Task: estimate the HSE06 ΔSCF on r2SCAN+rVV10 geometries result for a Ga atom (in Cl5Ga2; bonded to 3 Cl, and to O of the surface) of the adsorbed product of the step O-H* + Ga2Cl6 → O-Ga2Cl5* + HCl on hydroxylated α-Al2O3(0001), with 15.3 bridging OH per nm² (coverage 0.73 per nm²) (remark: its lab check passed, but had no case like this; its calibration, in a metal, may not carry over; the product may have lower forms).
Answer: core-level Ga 2p3/2 binding energy (from the vacuum level of the adsorbate-free surface, calibrated to one measured line) 1122.28 eV

Q: What does r2SCAN ΔSCF on r2SCAN+rVV10 geometries give for a surface Ga atom (bonded to 4 O, and to C of the adsorbate; 0.3 Å above the adsorbate-free surface's top heavy atom) beside reacted hexafluorobutadiene (split into F (on Ga) and C4F5 (on Ga and O)) on clean β-Ga$_2$O$_3$(010) surface (coverage 0.73 per nm²) (remark: its lab check passed, but had no case like this; the surface is metastable, as it has a lower form; its calibration, in a metal, may not carry over; other products may be lower)?
A: The core-level Ga 2p3/2 binding energy (from the vacuum level of the adsorbate-free surface, calibrated to one measured line) is 1123.52 eV.